{"compound": "gaseous C5Me5H⁺", "system": "doublet, cation of: pentamethylcyclopentadiene", "method": "ωB97X-D3(BJ)", "max Hirshfeld ρ_spin on one CH3 group": 0.07, "lowest Hirshfeld spin population on one C atom that bears no H": 0.08, "highest Hirshfeld spin population on one C atom that bears no H": 0.31, "CH group Hirshfeld spin population": 0.04}